{"compound": "amorphous HfO2 with 6.7×10¹⁴ OH/cm²", "system": "trimethylindium adsorbed on a full inhibitor layer of aniline (bound by aniline + OH* → C6H6N* + H2O; 4.2 per nm²), supercell area of 1.19 nm²", "method": "r2SCAN+rVV10", "remark": "one patch of a glass that a learned potential made", "shortest distance from the molecule's In to an inhibitor's C [Å]": 2.92, "height of the precursor's In above the undisturbed layer's top heavy atom [Å]": -0.2, "net Bader charge of the adsorbed molecule [e]": -0.04}